{"compound": "InGaSSe", "space_group": "R3m, no. 160", "system": "+1.6% isotropic strain within the (0001) plane", "method": "PBE+D3(BJ)", "atomic volume [Å^3/atom]": 25.8}